{"compound": "Al3Au2Sr", "space_group": "P6/mmm", "method": "GGA-PBE", "density ρ [g/cc]": 7.64, "cohesive energy [eV per atom]": 3.54, "total density of states (TDOS) at EF [per eV per atom]": 0.33}
{"compound": "Cl4HgN2Ti2", "space_group": "P21/c", "method": "r²SCAN+rVV10", "density ρ [g/cc]": 4.29, "decomposition energy ΔEd (compound minus competing phases) [meV/atom]": 36, "cohesive energy [eV per atom]": 4.35}
{"compound": "Rh3Si2Tm", "space_group": "Imma", "method": "r²SCAN", "density ρ [g/cc]": 9.53, "decomposition energy ΔEd (compound minus competing phases) [meV/atom]": -28, "total density of states (TDOS) at EF [per eV per atom]": 0.15}
{"compound": "NbRuTi2", "space_group": "Fm-3m", "method": "r²SCAN", "density ρ [g/cc]": 7.69, "cohesive energy [eV per atom]": 5.78, "total density of states (TDOS) at EF [per eV per atom]": 1.307}
{"compound": "Ti8Co16Ga3Ge4C2", "space_group": "Fmmm", "method": "r²SCAN", "density ρ [g/cc]": 7.88, "decomposition energy ΔEd (compound minus competing phases) [meV/atom]": 93, "cohesive energy [eV per atom]": 5.02, "total density of states (TDOS) at EF [per eV per atom]": 0.27}
{"compound": "MgNiRe2O6", "space_group": "R3", "method": "r²SCAN+U", "density ρ [g/cc]": 8.61}
{"compound": "BiBr2LiPo", "space_group": "R3m", "method": "optB86b-vdW", "density ρ [g/cc]": 6.08, "decomposition energy ΔEd (compound minus competing phases) [meV/atom]": 36}
{"compound": "Co5Cs2O10", "space_group": "C2/m", "method": "r²SCAN+U", "density ρ [g/cc]": 4.31, "decomposition energy ΔEd (compound minus competing phases) [meV/atom]": 104}
{"compound": "MnO", "space_group": "P-6m2", "method": "r²SCAN+U", "density ρ [g/cc]": 5.35, "decomposition energy ΔEd (compound minus competing phases) [meV/atom]": 45, "measured": "MnO (Fm-3m): density 5.37 g/cm³ (296 K)"}
{"compound": "Cl6CrW", "space_group": "R3", "method": "r²SCAN+U+rVV10", "density ρ [g/cc]": 3.98, "decomposition energy ΔEd (compound minus competing phases) [meV/atom]": 3}
{"compound": "Au2O4RhZn", "space_group": "P2/m", "method": "r²SCAN", "density ρ [g/cc]": 10.40, "total density of states (TDOS) at EF [per eV per atom]": 0.556}
{"compound": "Cs3NaS", "space_group": "Pm-3m", "method": "GGA-PBE", "density ρ [g/cc]": 2.32, "cohesive energy [eV per atom]": 1.82}
{"compound": "CuCoO2(OH)2", "space_group": "Pm", "method": "r²SCAN+rVV10", "density ρ [g/cc]": 5.43, "decomposition energy ΔEd (compound minus competing phases) [meV/atom]": -6, "cohesive energy [eV per atom]": 4.21}
{"compound": "Cu2Na3P3Si", "space_group": "Pmmn", "method": "r²SCAN+rVV10", "density ρ [g/cc]": 3.39, "decomposition energy ΔEd (compound minus competing phases) [meV/atom]": 53, "cohesive energy [eV per atom]": 3.39, "total density of states (TDOS) at EF [per eV per atom]": 0.11}
{"compound": "AgLuS2", "space_group": "R-3m", "method": "r²SCAN+rVV10", "density ρ [g/cc]": 7.08, "decomposition energy ΔEd (compound minus competing phases) [meV/atom]": 22, "cohesive energy [eV per atom]": 4.97}
{"compound": "NpMn2Si2", "space_group": "Immm", "method": "r²SCAN", "density ρ [g/cc]": 8.01, "decomposition energy ΔEd (compound minus competing phases) [meV/atom]": -87, "cohesive energy [eV per atom]": 4.57, "total density of states (TDOS) at EF [per eV per atom]": 0.55}